Computed values

Task: estimate the r²SCAN result for LiNiSn (No. 129).
Answer: enthalpy of formation -0.2 eV/atom

Task: estimate the GGA-PBE result for CeTa4B4 (No. 71).
Answer: enthalpy of formation -0.6 eV/atom

Q: What does GGA-PBE give for CrSiS3 (No. 148)?
A: The enthalpy of formation is -0.6 eV/atom.

Task: estimate the GGA-PBE result for Sr2LuTaO6 (P21/c).
Answer: enthalpy of formation -3.2 eV/atom

Q: What does r²SCAN give for Ru2OsIr (No. 25)?
A: The enthalpy of formation is 0.0 eV/atom.

Q: What does GGA-PBE give for BeGa2Se4 (No. 82)?
A: The enthalpy of formation is -0.7 eV/atom.

Task: estimate the r²SCAN result for Na2CaCuH5 (No. 140).
Answer: enthalpy of formation -0.4 eV/atom

Q: What does r2SCAN+rVV10 give for Cr2OSe2 (No. 139)?
A: The enthalpy of formation is -1.3 eV/atom.

Task: estimate the GGA-PBE result for CaGe2F6 (No. 43).
Answer: enthalpy of formation -2.7 eV/atom

Task: estimate the r²SCAN result for thallium perrhenate (No. 141).
Answer: enthalpy of formation -1.6 eV/atom

Task: estimate the r²SCAN result for Li2ZnSi4 (I-4).
Answer: enthalpy of formation -0.1 eV/atom

Q: What does r2SCAN+U give for NaYFe2O4 (No. 12)?
A: The enthalpy of formation is -2.2 eV/atom.

Q: What does GGA-PBEsol give for CsNa2Pb2Cl7 (No. 139)?
A: The enthalpy of formation is -1.5 eV/atom.

Task: estimate the r²SCAN result for sodium yttrium carbonate (No. 176).
Answer: enthalpy of formation -2.3 eV/atom

Task: estimate the r2SCAN+rVV10 result for Y3SiTe6 (P2/m).
Answer: enthalpy of formation -1.3 eV/atom

Task: estimate the r²SCAN result for tetragonal Heusler Rh2CoSb.
Answer: enthalpy of formation -0.2 eV/atom